{"compound": "Co3Rh2NiAl6", "space_group": "Immm", "method": "v2-sregTM", "remark": "doubtful: the average over energy may be far from the value at the Fermi level itself, and can even change the other way", "density of states within about 0.4 eV of the Fermi level [states/eV per atom]": 0.469}
{"compound": "TiSn3S8", "space_group": "P2/m", "system": "2D sheet, 1 layer", "method": "r2SCAN+D3(BJ)", "hole mass (harmonic mean over directions) [m_e]": 0.342}